DFT results

Task: estimate the DFT-PBEsol result for Hf0.5Zr0.5O2 (polar orthorhombic Pca2₁) doped with Mg on 3.12% of the cation sublattice and charge-balanced by vacancies on 1.56% of O sites ((001) thin film under -3% biaxial strain, one quasirandom Zr16Hf15MgO63 supercell) (remark: not checked against measurements).
Answer: mean static dielectric constant at fixed strain 22.5, ε_zz^S (static, z along the film normal) 25.3, ⟨ε_∞⟩ 5.28, clamped static relative permittivity along a (long axis) 19.2, static dielectric constant along b at fixed strain 22.9 and clamped static relative permittivity along the polar axis c 25.3

Task: estimate the DFT-HSE06 result for polar orthorhombic (Pca21) HfO2 with Ti on 9.38% of the cation sites (stress-free, one quasi-random Hf29Ti3O64 cell).
Answer: mean static dielectric constant at fixed strain 24.3, clamped static relative permittivity along a (long axis) 20.3, static dielectric constant along b at fixed strain 26.3 and clamped static relative permittivity along the polar axis c 26.3

Q: What does r²SCAN+rVV10 with PBEsol's Born charges and ε∞ give for oxygen-deficient Y-doped rutile TiO2 (2 Ti-site Y and 1 O vacancy in 16 f.u.) (lowest-energy ordering found, stress-free lattice, symmetry P1, ideal rutile axes chosen so that a ≤ b, single domain, mechanically clamped response at 0 K) (remark: this method missed its lab check; the rutile cell is partly reconstructed; the rutile cell can't hold a distortion that may lower it; the cell is polar, so this may be a frozen ferroelectric's response; undoped rutile TiO2 comes out much too soft)?
A: The ⟨ε_s⟩ is 84.8, the static relative permittivity along the a axis is 66.4, the total (electronic + ionic) dielectric constant along b is 63.6 and the zero-frequency relative permittivity for E ∥ c is 124.

Q: What does r²SCAN+rVV10 give for monoclinic (P21/c) Hf0.5Zr0.5O2 with Yb on 18.8% of the cation sites and compensating vacancies on 4.69% of the O sites (stress-free, one quasi-random Hf13Zr13Yb6O61 cell) (remark: the monoclinic phase is strongly distorted)?
A: The mean static dielectric constant at fixed strain is 17.8, the smallest principal value of ε_r^S (static) is 15.8, the intermediate principal component of the static permittivity tensor (clamped) is 18.0 and the largest principal static dielectric constant at fixed strain is 19.7.

Q: What does r²SCAN+rVV10 with PBEsol's Born charges and ε∞ give for (Sc + Cl)-doped rutile TiO2 (8-f.u. cell, 2 Ti replaced with Sc, 2 O replaced with Cl) (lowest arrangement found, stress-free, space group Imma, the ideal rutile cell's axes a ≤ b, single domain at 0 K and fixed strain) (remark: this method missed its lab check; functionals disagree over twofold along one direction; undoped rutile TiO2 comes out much too soft)?
A: The ⟨ε_s⟩ is 111, the static relative permittivity along the a axis is 143, the total (electronic + ionic) dielectric constant along b is 143 and the zero-frequency relative permittivity for E ∥ c is 47.4.

Task: estimate the DFT-HSE06 result for Si-doped monoclinic HfO2 (P21/c) with 9.38% of cation sites substituted (cell and ions relaxed to zero stress, single Hf29Si3O64 SQS cell) (remark: the monoclinic phase is strongly distorted).
Answer: mean static dielectric constant at fixed strain 18.0, smallest principal value of ε_r^S (static) 14.8, intermediate principal component of the static permittivity tensor (clamped) 17.8 and largest principal static dielectric constant at fixed strain 21.3

Task: estimate the r²SCAN+rVV10 result for the monoclinic P21/c phase of ZrO2 with 12.5% of its cations replaced by germanium atoms grouped on neighbouring sites (Zr28Ge4O64 supercell, zero stress) (remark: the monoclinic phase is strongly distorted).
Answer: mean static dielectric constant at fixed strain 20.4, smallest principal value of ε_r^S (static) 17.0, intermediate principal component of the static permittivity tensor (clamped) 20.9 and largest principal static dielectric constant at fixed strain 23.2

Q: What does r²SCAN+rVV10 give for lanthanum–germanium co-doped tetragonal HfO2 (P42/nmc), on 12.5% and 6.25% of cation sites respectively, with 3.12% of O sites vacant as compensation (cell and ions relaxed to zero stress, single Hf26La4Ge2O62 SQS cell) (remark: this method missed its lab check; the tetragonal cell is distorted, and is tetragonal only on average)?
A: The mean static dielectric constant at fixed strain is 27.0, the smallest principal value of ε_r^S (static) is 22.5, the intermediate principal component of the static permittivity tensor (clamped) is 25.1 and the largest principal static dielectric constant at fixed strain is 33.3.

Task: estimate the DFT-PBEsol result for monoclinic HfO2, space group P21/c, doped with aluminum (6.25% of cation sites) and containing 1.56% compensating oxygen vacancies (in-plane lattice fixed to the polar phase's (001) plane at 0% biaxial strain, most stable orientation of this phase, one Hf30Al2O63 special quasirandom structure) (remark: not checked against measurements).
Answer: mean static dielectric constant at fixed strain 18.0, clamped out-of-plane static dielectric constant with the long axis normal to the film and the 2-fold axis in-plane 15.3, ⟨ε_∞⟩ 4.87, smallest principal value of ε_r^S (static) 15.0, intermediate principal component of the static permittivity tensor (clamped) 19.2 and largest principal static dielectric constant at fixed strain 19.7

Task: estimate the DFT-r2SCAN result for tetragonal ZrO2:La,Nb (P42/nmc, 3.12% La and 3.12% Nb relative to all cations) (cell and ions relaxed to zero stress, single Zr30LaNbO64 SQS cell) (remark: the same calculation in r2SCAN+rVV10 missed its lab check).
Answer: mean static dielectric constant at fixed strain 57.7, smallest principal value of ε_r^S (static) 18.9, intermediate principal component of the static permittivity tensor (clamped) 72.7 and largest principal static dielectric constant at fixed strain 81.6

Q: What does r²SCAN+rVV10 give for tetragonal ZrO2:Sc,Mo (P42/nmc, 6.25% Sc and 3.12% Mo relative to all cations) (cell and ions relaxed to zero stress, single Zr29Sc2MoO64 SQS cell) (remark: this method missed its lab check)?
A: The mean static dielectric constant at fixed strain is 42.7, the smallest principal value of ε_r^S (static) is 19.7, the intermediate principal component of the static permittivity tensor (clamped) is 53.7 and the largest principal static dielectric constant at fixed strain is 54.8.

Q: What does DFT (LDA) give for tetragonal P42/nmc ZrO2 with Si substituting 6.25% of the cations (in-plane lattice fixed to the polar phase's (111) plane at +2% biaxial strain, most stable orientation of this phase, one Zr30Si2O64 special quasirandom structure) (remark: the same calculation in r2SCAN+rVV10 missed its lab check; the tetragonal cell is distorted, and is tetragonal only on average)?
A: The mean static dielectric constant at fixed strain is 31.0, the out-of-plane static permittivity at fixed strain, fourfold axis about 55° from the film normal is 24.9, the smallest principal value of ε_r^S (static) is 22.2, the intermediate principal component of the static permittivity tensor (clamped) is 30.9 and the largest principal static dielectric constant at fixed strain is 39.7.

Q: What does r²SCAN+rVV10 with PBEsol's Born charges and ε∞ give for perovskite SrTiO3 with 2 Na for Sr and 1 O vacancy in 4 formula units (lowest arrangement found, stress-free, space group Cm, pseudocubic axes a ≤ b ≤ c, single domain at 0 K and fixed strain) (remark: this method missed its lab check; omits the quantum motion that keeps real SrTiO3 non-polar)?
A: The ⟨ε_s⟩ is 27.4, the static relative permittivity along the a axis is 42.7, the total (electronic + ionic) dielectric constant along b is 20.2 and the zero-frequency relative permittivity for E ∥ c is 19.3.

Q: What does DFT-PBEsol give for perovskite SrTiO3 with 1 Ba for Sr in 4 formula units ((001) film at -1% biaxial strain, space group P4mm, pseudocubic axes a ≤ b, single domain at 0 K and fixed strain) (remark: the same calculation in r2SCAN+rVV10 missed its lab check; for one orientation of the dopants; the cell is polar, so this may be a frozen ferroelectric's response; its symmetry isn't settled; omits the quantum motion that keeps real SrTiO3 non-polar)?
A: The ⟨ε_s⟩ is 246, the static ε_r perpendicular to the film surface is 53.9, the static relative permittivity along the a axis is 342, the total (electronic + ionic) dielectric constant along b is 342 and the zero-frequency relative permittivity for E ∥ c is 53.9.

Task: estimate the DFT-PBEsol result for tetragonal ZrO2:Y,W (P42/nmc, 12.5% Y and 6.25% W relative to all cations) (cell and ions relaxed to zero stress, single Zr26Y4W2O64 SQS cell) (remark: the same calculation in r2SCAN+rVV10 missed its lab check; the tetragonal cell is distorted, and is tetragonal only on average).
Answer: mean static dielectric constant at fixed strain 36.9, smallest principal value of ε_r^S (static) 25.5, intermediate principal component of the static permittivity tensor (clamped) 41.3 and largest principal static dielectric constant at fixed strain 44.1

Task: estimate the r²SCAN+rVV10 result for La,Ce-codoped m-Hf0.5Zr0.5O2 (P21/c), 6.25% La and 3.12% Ce per cation site, compensating V_O on 1.56% of O sites (cell and ions relaxed to zero stress, single Zr15Hf14La2CeO63 SQS cell).
Answer: mean static dielectric constant at fixed strain 20.1, smallest principal value of ε_r^S (static) 16.9, intermediate principal component of the static permittivity tensor (clamped) 21.1 and largest principal static dielectric constant at fixed strain 22.2

Task: estimate the DFT-HSE06 result for Y,Gd-codoped polar orthorhombic (Pca2_1) HfO2 with Y on 3.12% and Gd on 3.12% of the cation sites and compensating vacancies on 1.56% of the O sites (cell and ions relaxed to zero stress, single Hf30YGdO63 SQS cell).
Answer: mean static dielectric constant at fixed strain 21.0, clamped static relative permittivity along a (long axis) 18.5, static dielectric constant along b at fixed strain 22.2 and clamped static relative permittivity along the polar axis c 22.4

Task: estimate the r²SCAN+rVV10 with PBEsol's Born charges and ε∞ result for CaZrO3 (perovskite) ((001)-oriented film under 0% biaxial strain, Pnma phase, pseudocubic axes with a ≤ b, single domain, constant strain, T = 0 K) (remark: not checked against measurements).
Answer: ⟨ε_s⟩ 36.2, static ε_r perpendicular to the film surface 29.2, static relative permittivity along the a axis 28.9, total (electronic + ionic) dielectric constant along b 50.5 and zero-frequency relative permittivity for E ∥ c 29.2

Q: What does r²SCAN+rVV10 give for polar orthorhombic (Pca21) HfO2 with Mg on 3.12% of the cation sites and compensating vacancies on 1.56% of the O sites ((111) film at 0% biaxial strain, one quasi-random Hf31MgO63 cell) (remark: not checked against measurements)?
A: The mean static dielectric constant at fixed strain is 20.8, the ε_zz^S (static, z along the film normal) is 21.0, the ⟨ε_∞⟩ is 4.66, the clamped static relative permittivity along a (long axis) is 18.5, the static dielectric constant along b at fixed strain is 22.2 and the clamped static relative permittivity along the polar axis c is 21.6.

Q: What does r²SCAN+rVV10 give for monoclinic HfO2, space group P21/c, doped with dysprosium (12.5% of cation sites) and containing 3.12% compensating oxygen vacancies (cell and ions relaxed to zero stress, single Hf28Dy4O62 SQS cell)?
A: The mean static dielectric constant at fixed strain is 17.2, the smallest principal value of ε_r^S (static) is 14.8, the intermediate principal component of the static permittivity tensor (clamped) is 17.6 and the largest principal static dielectric constant at fixed strain is 19.1.

Q: What does DFT-r2SCAN give for tetragonal (P42/nmc) Hf0.5Zr0.5O2 with Al on 12.5% of the cation sites, Ce on 6.25% of the cation sites and compensating vacancies on 3.12% of the O sites (stress-free, one quasi-random Hf13Zr13Al4Ce2O62 cell) (remark: the same calculation in r2SCAN+rVV10 missed its lab check; the tetragonal cell is distorted, and is tetragonal only on average)?
A: The mean static dielectric constant at fixed strain is 26.9, the smallest principal value of ε_r^S (static) is 21.8, the intermediate principal component of the static permittivity tensor (clamped) is 27.7 and the largest principal static dielectric constant at fixed strain is 31.2.

Task: estimate the DFT (LDA) result for monoclinic HfO2, space group P21/c, doped with strontium (3.12% of cation sites) and containing 1.56% compensating oxygen vacancies (in-plane lattice fixed to the polar phase's (111) plane at +3% biaxial strain, most stable orientation of this phase, one Hf31SrO63 special quasirandom structure) (remark: not checked against measurements).
Answer: mean static dielectric constant at fixed strain 18.6, static ε^S_33 in the film frame, long axis at ~55° and twofold axis at ~55° to the film normal, normal within the obtuse monoclinic angle 19.0, ⟨ε_∞⟩ 5.05, smallest principal value of ε_r^S (static) 15.3, intermediate principal component of the static permittivity tensor (clamped) 19.6 and largest principal static dielectric constant at fixed strain 20.8

Q: What does DFT-r2SCAN give for Al,Sc-codoped polar orthorhombic (Pca2_1) Hf0.5Zr0.5O2 with Al on 3.12% and Sc on 3.12% of the cation sites and compensating vacancies on 1.56% of the O sites (cell and ions relaxed to zero stress, single Hf15Zr15AlScO63 SQS cell)?
A: The mean static dielectric constant at fixed strain is 23.9, the clamped static relative permittivity along a (long axis) is 19.8, the static dielectric constant along b at fixed strain is 25.5 and the clamped static relative permittivity along the polar axis c is 26.4.

Task: estimate the DFT-r2SCAN result for La,Gd-codoped polar orthorhombic (Pca2_1) Hf0.5Zr0.5O2 with La on 3.12% and Gd on 3.12% of the cation sites and compensating vacancies on 1.56% of the O sites (cell and ions relaxed to zero stress, single Hf15Zr15LaGdO63 SQS cell).
Answer: mean static dielectric constant at fixed strain 24.2, clamped static relative permittivity along a (long axis) 21.2, static dielectric constant along b at fixed strain 25.5 and clamped static relative permittivity along the polar axis c 25.9

Task: estimate the DFT-r2SCAN result for ZrO2:(Y,Nb) in the polar Pca2₁ phase, on 6.25% and 6.25% of cation sites respectively ((001) thin film under +2% biaxial strain, one quasirandom Zr28Y2Nb2O64 supercell) (remark: not checked against measurements).
Answer: mean static dielectric constant at fixed strain 30.4, ε_zz^S (static, z along the film normal) 33.0, ⟨ε_∞⟩ 5.03, clamped static relative permittivity along a (long axis) 22.6, static dielectric constant along b at fixed strain 35.5 and clamped static relative permittivity along the polar axis c 33.0

Task: estimate the r²SCAN+rVV10 result for Pca2₁ Hf0.5Zr0.5O2 ((101) thin film under +3% biaxial strain, one quasirandom Hf16Zr16O64 supercell) (remark: not checked against measurements).
Answer: mean static dielectric constant at fixed strain 28.1, ε_zz^S (static, z along the film normal) 25.3, ⟨ε_∞⟩ 4.89, clamped static relative permittivity along a (long axis) 21.0, static dielectric constant along b at fixed strain 31.5 and clamped static relative permittivity along the polar axis c 31.9

Task: estimate the r²SCAN+rVV10 result for Nb,N-codoped t-ZrO2 (P42/nmc) with 12.5% Nb on the cation sublattice and 6.25% N on the anion sublattice (cell and ions relaxed to zero stress, single Zr28Nb4O60N4 SQS cell) (remark: this method missed its lab check).
Answer: mean static dielectric constant at fixed strain 45.5, smallest principal value of ε_r^S (static) 19.6, intermediate principal component of the static permittivity tensor (clamped) 54.3 and largest principal static dielectric constant at fixed strain 62.5

Task: estimate the r²SCAN+rVV10 result for ZrO2 in the monoclinic P21/c structure with 3.12% O-site vacancies, uncompensated (epitaxially constrained to the polar phase's +2% biaxially strained (001) plane, in its own most stable orientation, Zr32O62 cell) (remark: not checked against measurements).
Answer: mean static dielectric constant at fixed strain 19.9, ε_zz(0) at fixed strain, z along the film normal, long and twofold axes perpendicular to z 22.6, ⟨ε_∞⟩ 5.45, smallest principal value of ε_r^S (static) 16.6, intermediate principal component of the static permittivity tensor (clamped) 20.5 and largest principal static dielectric constant at fixed strain 22.6

Q: What does DFT-r2SCAN give for monoclinic (P21/c) ZrO2 with Ti on 37.5% of the cation sites (stress-free, one quasi-random Zr20Ti12O64 cell)?
A: The mean static dielectric constant at fixed strain is 25.7, the smallest principal value of ε_r^S (static) is 18.7, the intermediate principal component of the static permittivity tensor (clamped) is 25.7 and the largest principal static dielectric constant at fixed strain is 32.8.

Q: What does DFT (LDA) give for SrTiO3 (perovskite) (coherent (111) film at -1% biaxial strain, one P-1 domain, pseudocubic axes a, b, c from shortest to longest, 0 K, strain held constant) (remark: the same calculation in r2SCAN+rVV10 missed its lab check; functionals disagree over twofold along one direction; functionals disagree on whether it's polar; the soft mode is very sensitive to the pseudopotentials; omits the quantum motion that keeps real SrTiO3 non-polar)?
A: The ⟨ε_s⟩ is 302, the static ε_r perpendicular to the film surface is 323, the static relative permittivity along the a axis is 323, the total (electronic + ionic) dielectric constant along b is 321 and the zero-frequency relative permittivity for E ∥ c is 263.

Q: What does DFT-r2SCAN give for polar orthorhombic (Pca21) ZrO2 with La on 6.25% of the cation sites and Ta on 6.25% of the cation sites ((001) film at +2% biaxial strain, one quasi-random Zr28La2Ta2O64 cell) (remark: not checked against measurements)?
A: The mean static dielectric constant at fixed strain is 32.2, the ε_zz^S (static, z along the film normal) is 35.6, the ⟨ε_∞⟩ is 4.99, the clamped static relative permittivity along a (long axis) is 23.2, the static dielectric constant along b at fixed strain is 37.8 and the clamped static relative permittivity along the polar axis c is 35.6.

Q: What does DFT-r2SCAN give for tetragonal Hf0.5Zr0.5O2:Y,W (P42/nmc, 12.5% Y and 6.25% W relative to all cations) (cell and ions relaxed to zero stress, single Hf13Zr13Y4W2O64 SQS cell) (remark: the same calculation in r2SCAN+rVV10 missed its lab check; the tetragonal cell is distorted, and is tetragonal only on average)?
A: The mean static dielectric constant at fixed strain is 38.3, the smallest principal value of ε_r^S (static) is 21.0, the intermediate principal component of the static permittivity tensor (clamped) is 37.9 and the largest principal static dielectric constant at fixed strain is 56.0.